Calculated properties

methylated amorphous SiO2 (a model of SiOCH), with 2.8 Si-CH3 and 1.4 OH per nm², reaction O-H* + TiBr4 → O-TiBr3* + HBr, 1.45 nm² cell
functional: ωB97M-V//r2SCAN+rVV10
remark: not checked against measurements; one patch of a glass that a learned potential made; the slab may have a lower form
adsorbed-product state energy with respect to the isolated reactants: -0.66 eV
reaction energy from the separated reactants to the separated products: -0.34 eV
annealed-surface reaction energy, separated reactants to separated products: -0.45 eV
energy of desorption of the volatile product: 0.33 eV

homogeneous gas reaction SiH2Cl2 + H → SiHCl2 + H2 (abstraction by H)
functional: ωB97M-V//ωB97X-D3(BJ)
enthalpy change of the reaction at 298 K: -45.3 kJ/mol
reaction Gibbs energy Δ_rG at 100 °C and 1 bar: -54.9 kJ/mol
reaction Gibbs energy Δ_rG at 200 °C and 1 bar: -57.5 kJ/mol
reaction Gibbs energy Δ_rG at 300 °C and 1 bar: -60.1 kJ/mol
reaction Gibbs energy Δ_rG at 400 °C and 1 bar: -62.7 kJ/mol

D022 Al3V (I4/mmm), r2SCAN structure
functional: LAK + Boltzmann transport with a constant mean free path
remark: not checked against measurements
[ρ(B) − ρ(0)]/ρ(0) (orbital, B ⊥ J, mean of three axes, Bλ = 100 T nm): 3.1 %
[ρ(B) − ρ(0)]/ρ(0) (orbital, B ⊥ J, mean of three axes, Bλ = 1000 T nm): 100 %
longitudinal Lorentz-force magnetoresistance Δρ/ρ_0 (three-axis mean, B × mean free path = 100 T nm): 0.80 %
longitudinal Lorentz-force magnetoresistance Δρ/ρ_0 (three-axis mean, B × mean free path = 1000 T nm): 12 %

formation of solid molybdenum from MoOCl4(g) and 4/3 NH3(g) with evolution of 2/3 N2(g), 1/2 O2(g) and 4 HCl(g)
functional: CCSD(T) with measured sublimation enthalpies
enthalpy change of the reaction at 298 K: 2.30 eV